Computed values

Q: What does DD-PBE0 give for the H2O/2OH defect from one additional water molecule in a-InGaZnO4 (3 K/ps quench) (remark: a learned potential made the glass; not checked against measurements, and a related check on crystals missed)?
A: The standard deviation over sites beside voids of the energy as two hydroxyls less that as the whole molecule is 0.45 eV.